1. zinc-blende GaP [F-43m], Mg on Ga's site next to Mg on Ga's site, charge -1, spin 1/2, about C2v symmetry, nucleus: P with 4 Ga at 2.36 to 2.37 Å, 7.71 Å from the atom with the most spin, mean of 2 alike: r2SCAN on HSE06 geometries (remark: probably depends on the cell's size; the isotropic part lacks core polarization) ³¹P Fermi contact hyperfine constant 14.8 MHz, anisotropic part of the ³¹P hyperfine tensor, (A∥ − a_iso)/2 10.5 MHz
2. tetragonal ordered In₀.₅Al₀.₅P [#115], P-site S (SP): r2SCAN sulfur Bader net charge at a total defect charge of +1 -1.35 e, sulfur Bader net charge at a total defect charge of -1 -1.52 e
3. anion-doped polar o-HfO₂ with 3.12% of the anion sites occupied by N and 1.56% of the O sites vacant as charge compensation, (001) film at -2% biaxial strain, Hf32O61N2 cell, uniform polarization reversal with oxygen crossing the cation planes, through Pbcm: LDA (remark: the same calculation in r2SCAN+rVV10 missed its lab check; real films switch at far lower fields) intrinsic coercive field for forward switching, from the steepest slope of the energy path 23.3 MV/cm, intrinsic switching field from the maximum slope of the energy path, backward 22.7 MV/cm
4. cubic RhAl [#221], La in solid solution, rich limits set by the pure elements or spontaneous vacancies, ignoring other compounds: PBEsol on r2SCAN geometries (remark: the same calculation in r2SCAN missed its lab check; may not be converged with the cell's size; this route is in doubt) equilibrium activation energy Q for diffusion via Rh vacancies in the Rh-rich limit, measured from its lowest-energy site 9.40 eV, equilibrium activation energy for diffusion by the Rh vacancy mechanism, relative to its most stable site (Al-rich limit) 3.60 eV
5. non-crystalline In-Zn oxide of metal composition In:Zn = 1:2, O atom (bonded to 1 In and 3 Zn; 3.10 Å from the defect) at an O vacancy holding two H (charge +2; as one H on metal and a hydroxyl; the missing O was bonded to 2 In and 1 Zn; nearest metals Zn at 1.9 Å, In at 2.0 Å, In at 2.0 Å, In at 3.2 Å and Zn at 3.9 Å): HSE06 on r2SCAN geometries (remark: such values missed their lab check; a learned potential made the glass) C_Q(¹⁷O) 2.77 MHz
6. wurtzite GaN with 8.33% Ca and 8.33% Zr on the cation sublattice, (0001) film at 0% biaxial strain, one quasi-random Ga40Ca4Zr4N48 cell, lowest unconstrained path found for polarization reversal in 48 formula units: PBEsol (remark: not checked against measurements) energy barrier to polarisation reversal, ΔEb 86.8 meV per formula unit
7. hydroxylated hexagonal La2O3(0001), with 10.0 OH per nm², O atom (in C4H10AlO; bonded to C and Al, and to La of the surface; accepting 2 H bonds from O) of the adsorbed product of the step O-H* + AlMe2(OiPr) → O-AlMe(OiPr)* + CH4, coverage 0.83 per nm²: r2SCAN ΔSCF on r2SCAN+rVV10 geometries (remark: its lab check passed, but had no case like this; one of several forms of this termination; the surface is metastable, as it has a lower form; the product may have lower forms; a little less sure, as it converged slowly) EB(O 1s) (adsorbate-free surface E_vac = 0, calibrated to one experimental line) 535.03 eV
8. cubic Ge [#227], interstitial Co at the perfect screw dislocation, Burgers vector 1/2⟨110⟩, line along ⟨110⟩, core structure: glide set, reconstructed with a double period, one defect per 16.1 Å of line: HSE06 on r2SCAN geometries (remark: the same calculation in r2SCAN missed its lab check in Si; an electronic state is unsure) binding energy to the dislocation, positive if they attract, Fermi level 48% of the way up the gap, charge 0 at the core and +1 in the bulk 0.21 eV, Eb to the dislocation (q = 0, Eb > 0 attractive) 0.76 eV
9. tetragonal MoSi₂ [#139], interstitial Cd (Cdᵢ) diffusion: r2SCAN (remark: not checked against measurements; a lower, disordered structure isn't counted) in-plane migration barrier, (001) plane 1.18 eV, upper-bound activation energy for migration in three dimensions 3.39 eV
10. fluorinated monoclinic HfO₂(001) with 7.6 × 10¹⁴ bridging F atoms/cm², surface O atom (bonded to 2 Hf, and to C of the adsorbate; 0.1 Å below the adsorbate-free surface's top heavy atom) beside reacted hexafluorobutadiene (split into C4F5 (on Hf and O) and F (on Hf)), coverage 0.95 per nm²: PBEsol ΔSCF on r2SCAN+rVV10 geometries (remark: its lab check passed, but had no case like this; one of several forms of this termination; the surface is metastable, as it has a lower form; other products may be lower) EB(O 1s) (adsorbate-free surface E_vac = 0, calibrated to one experimental line) 538.27 eV, O 1s core-level shift with respect to the substrate line 1.76 eV
11. wurtzite AlN with Mg on 25% of the cation sites and Ge on 25% of the cation sites, stress-free, one quasi-random Al24Mg12Ge12N48 cell, lowest unconstrained path found for polarization reversal in 48 formula units: r2SCAN (remark: not checked against measurements) energy barrier to polarisation reversal, ΔEb 90.2 meV per formula unit
12. Mg_n (n = 4) on bare rutile-phase TiO₂(110), unreacted with the surface: rev-vdW-DF2 (remark: the same calculation in r2SCAN+rVV10 missed its lab check; depends on the slab's thickness) E(heaped or upright) − E(flat-lying) 0.75 eV
13. bare α-quartz SiO₂(0001), closed by siloxane bridges, surface O atom (bonded to 2 Si, and to Al of the adsorbate; 0.1 Å above the adsorbate-free surface's top heavy atom) beside intact adsorbed AlMe2(OiPr), coverage 0.70 per nm²: r2SCAN on r2SCAN+rVV10 geometries Q_Bader of O (ground state) -1.65 e, Bader charge of O with the core hole (hole charge included) -0.95 e
14. Mo/o-HfO₂/Mo stack in short circuit ((001)-oriented Pca2_1 film, (110)-oriented metal), 8 cation planes thick, bcc Mo strained to fit the film, abrupt single-domain model, polarization counted from cubic fluorite, with 1 O added for each outermost cation at its top interface: PBEsol on r2SCAN+rVV10 geometries (remark: not checked against measurements; such voltages were far off in lab checks, mostly with the wrong sign) internal bias voltage at zero displacement field (top minus bottom electron barrier height) -0.01 V
15. cubic Cu [#225], (111) cleavage with Sn replacing Cu atoms at the fracture plane, 2.01 Sn per nm² or 1 per 9 primitive cells of the plane, neutral cell, cut between atomic planes 2.06 Å apart: r2SCAN (remark: this method missed its lab check) change in relaxed cleavage energy per tin atom (energy of segregation from the crystal to the cleaved surface, negative means embrittlement) -1.56 eV, relaxed (W_sep − W_sep,pure)/W_sep,pure -16.0 %
16. HCOOH* + Cl* → HCOO* + HCl* over Ir(111) at an Cl precoverage of 7.8 per nm², 1.03 nm² cell: optB88-vdW//rev-vdW-DF2 (remark: not checked against measurements; the search may have missed a lower arrangement of the layer) ΔEr (each adsorbed species calculated separately) 0.13 eV
17. H in place of one Ta atom 3.3 Å below the Si-terminated TaSi2(10-12) surface, H sits at the side of the vacancy, whose formation is included: rev-vdW-DF2 perpendicular height of hydrogen measured from the outermost atoms of the clean surface -3.34 Å, shift of H from its lattice site 1.63 Å, distance from the hydrogen atom to its nearest silicon neighbor 1.75 Å, distance from the hydrogen atom to its nearest tantalum neighbor 1.89 Å, net charge on hydrogen (Bader partitioning) -0.49 e, largest host-lattice atomic displacement u_max 0.52 Å
18. half-monolayer (2×1) phase of O in triply coordinated sites on W(110), C atom (in C6H18N3Ti; bonded to 3 H and N; one of 6 alike) of the adsorbed product of the step Ti(NMe2)4 → Ti(NMe2)3* + NMe2*, coverage 0.88 per nm²: PBEsol ΔSCF on r2SCAN+rVV10 geometries (remark: its lab check passed, but had no case like this; the product may have lower forms) C 1s BE (vs. EF, one-point calibration to experiment) 285.14 eV
19. hexagonal Pd₂Si [#189], suspended (0001)-oriented film, 0.55 nm in thickness,, 3 atomic layers, both faces Pd/Si-terminated and cut 1.75 Å above the next Pd/Si layer, 300 K, current along [11-20]: PBEsol on rescaled r2SCAN geometries (remark: not checked against measurements) ballistic conductance per unit width 5.94 G₀/nm, ballistic electrical conductance divided by cross-section area 0.850 ×10¹⁵ S/m², per-area ballistic conductance ratio (G/A)/(G/A)_bulk 2.41, σ/σ_bulk (same constant τ) 1.61
20. the aqueous cleavage of the Si-N bond of SiF3-NHSi(NH2)3 (a cluster model of silicon nitride) by HF with H3O⁺, 3 further explicit waters, etchant at 1 mol/L, its parts already together, associative path: ωB97M-V/SMD//B3LYP-D4 (remark: this method missed its lab check) ΔG of the reactant complex vs. separated reactants (25 °C) -30.7 kJ/mol, G(TS1) − ΣG(isolated reactants) at 25 °C (Si–F bond formation and 2 H transfers) -16.6 kJ/mol, ΔG(INT1, adduct) at 25 °C relative to separated reactants -82.9 kJ/mol, relative Gibbs energy of TS2 (hydrogen transfer, 25 °C, separated reactants as zero) -40.3 kJ/mol, G_rel of intermediate 2 (adduct, 25 °C, reference: reactants at infinite separation) -64.1 kJ/mol, ΔG(TS3, Si–O formation) vs. separated reactants at 25 °C -50.4 kJ/mol
21. amorphous In2O3, O atom (bonded to 4 In; to 3 In without the defect; 2.81 Å from the defect) at two interstitial H from a split H2 (charge 0; as one H on metal and a hydroxyl; the metals nearest to either H are In at 1.7 Å, In at 2.7 Å, In at 2.8 Å, In at 2.9 Å and In at 3.2 Å): r2SCAN (remark: not checked against measurements; a learned potential made the glass; includes a lasting rearrangement of the glass; with the core hole its sign may differ) ΔEB(O 1s, initial state) with respect to the pristine-film O average -0.04 eV, initial-state contribution to the O 1s binding energy shift, referenced to the same atom with no defect present 0.07 eV
22. cubic RuSi [#221], Br bound to the Ru vacancy, Br next to 8 Si and 4 Ru, including the vacancy's formation, Br taken from Br2 gas, removed Ru referred to the pure element: RPBE on rescaled r2SCAN geometries (remark: not checked against measurements) energy of solution ΔE_sol (ZPE not included) 7.37 eV, solution energy E_sol with r²SCAN ZPE 7.38 eV
23. acid hydrolysis of the Si–O bond in the SiO₂ cluster model Si(OSiH₃)(OH)₂-OSiH₃ by aqueous H₃O⁺, 6 further explicit waters, etchant at 1 mol/L, associative path: r2SCAN-D4/SMD//B3LYP-D4 (remark: this method missed its lab check; probably too high, as the hydronium must stay beside the bond) ΔG of the reactant complex vs. separated reactants (25 °C) 11.1 kJ/mol, ΔG(INT1, adduct) at 25 °C relative to separated reactants 67.3 kJ/mol, relative Gibbs energy of TS2 (hydrogen transfer, 25 °C, separated reactants as zero) 73.9 kJ/mol, G_rel of intermediate 2 (adduct, 25 °C, reference: reactants at infinite separation) 75.9 kJ/mol, free energy of the product complex with respect to the isolated reactants at 25 °C 30.0 kJ/mol
24. WSe₂, recoil event initiated on the selenium sublattice, 2H polytype, bonded to 3 W, 168-atom cell at 0 K, at r2SCAN+rVV10's lattice, kicked about 3° off [11-20], 47° from pointing at a bonded neighbour, on a line that passes 0.2 Å from the Se atom 3.3 Å ahead: r2SCAN molecular dynamics max. KE of any other atom (E_PKA = 27.1 eV) 11.7 eV, max. KE of any other atom (E_PKA = 29.7 eV) 13.7 eV